Simulation summary

NiAs-type SnPt (space group P63/mmc), (10-10) facet, terminated by Sn over 2 Pt by r2SCAN → scalar surface stress ½ Tr f (positive if tensile) -0.7 N/m
Ag3Pt (space group Pm-3m), (110) facet, terminated by a half-occupied layer of PtAg over 2 Ag by r2SCAN → scalar surface stress ½ Tr f (positive if tensile) 1.5 N/m
tetragonal TiBaO3 (space group P4mm), (210) facet, terminated by a half-occupied layer of BaO over TiO2 by r2SCAN → scalar surface stress ½ Tr f (positive if tensile) -0.5 N/m
1T-PdTe2, (01-11) facet, terminated by Te over Pd by r²SCAN+rVV10 → scalar surface stress ½ Tr f (positive if tensile) -0.6 N/m
InAg2Mg (space group Fm-3m), (100) facet, terminated by a half-occupied layer of Ag over MgIn by r2SCAN → scalar surface stress ½ Tr f (positive if tensile) 0.6 N/m
In5Bi3S12 (space group C2/m), (100) facet, terminated by S over S and In by r2SCAN → scalar surface stress ½ Tr f (positive if tensile) 1.1 N/m
HfGe2 (space group Cmcm), (021) facet, terminated by Ge over Ge and Hf by r2SCAN → scalar surface stress ½ Tr f (positive if tensile) 2.9 N/m
AlTl2F5 (space group Cmcm), (010) facet, terminated by a half-occupied layer of Tl over F by r2SCAN → scalar surface stress ½ Tr f (positive if tensile) 0.3 N/m
chalcopyrite GaCuTe2, (110) facet, terminated by GaCuTe2 over GaCuTe2 by r²SCAN+rVV10 → scalar surface stress ½ Tr f (positive if tensile) 0.4 N/m
rock-salt YS, (110) facet, terminated by a half-occupied layer of YS over YS by r2SCAN → scalar surface stress ½ Tr f (positive if tensile) 1.2 N/m
Ru2BaP2 (space group I4/mmm), (101) facet, terminated by a half-occupied layer of Ba over Ru by r2SCAN → scalar surface stress ½ Tr f (positive if tensile) 1.1 N/m
Mo2Gd2O7 (space group I41/a), (100) facet, terminated by a half-occupied layer of O over a half-occupied layer of GdMo, a half-occupied layer of O and GdMoO3 by r²SCAN+U → scalar surface stress ½ Tr f (positive if tensile) 1.4 N/m
GaGeSb (space group P-3m1), (01-11) facet, terminated by GaGeSb over GaGeSb by r²SCAN+rVV10 → scalar surface stress ½ Tr f (positive if tensile) 0.7 N/m
L12 Zn3Mn (space group Pm-3m), (110) facet, terminated by a half-occupied layer of MnZn over 2 Zn by r2SCAN → scalar surface stress ½ Tr f (positive if tensile) 1.7 N/m
KAsF6 (space group R-3m), (10-11) facet, terminated by a half-occupied layer of K over 2 F by r2SCAN → scalar surface stress ½ Tr f (positive if tensile) -0.3 N/m
o-Fe3B, (010) facet, terminated by Fe over FeB by r2SCAN → scalar surface stress ½ Tr f (positive if tensile) 2.4 N/m
TbIr2Si2 (space group I4/mmm), (101) surface, ending in Si over Ir by r2SCAN → scalar surface stress ½ Tr f (positive if tensile) 0.6 N/m
FeMnGe (space group Pmmn), (001) facet, terminated by Mn over Ge by r2SCAN → scalar surface stress ½ Tr f (positive if tensile) 0.9 N/m
A15 Mo3Al (space group Pm-3n), (100) surface, ending in half a plane of Mo over Mo2Al by r2SCAN → scalar surface stress ½ Tr f (positive if tensile) 2.2 N/m
C14 HfFe2 (space group P63/mmc), (10-11) surface, ending in half a plane of Fe over 2 Fe by r2SCAN → scalar surface stress ½ Tr f (positive if tensile) 1.6 N/m
Heusler MnRu2Si (space group Fm-3m), (110) facet, terminated by MnRu2Si over MnRu2Si by r2SCAN → scalar surface stress ½ Tr f (positive if tensile) 3.2 N/m
MnOF2 (space group P21/c), (11-1) surface, ending in F over F and MnF by r2SCAN → scalar surface stress ½ Tr f (positive if tensile) 1.5 N/m
PtHo7I12 (space group R-3), (31-42) facet, terminated by Ho over Ho5PtI12 by r²SCAN+rVV10 (remark: 4f levels left out) → scalar surface stress ½ Tr f (positive if tensile) 0.4 N/m
Ti3Te (space group I-4), (100) facet, terminated by Ti over Te by r2SCAN → scalar surface stress ½ Tr f (positive if tensile) -0.4 N/m